Formula; Functional; Most stable charge with Fermi level in mid gap [e]; Highest stable charge [e]; Lowest stable charge [e]
free-standing 2H-WSe₂ monolayer with Cl replacing one Se atom and a neighbouring Se atom missing from the same plane; dielectric-dependent range-separated hybrid r2SCAN; 0.00; 1; -1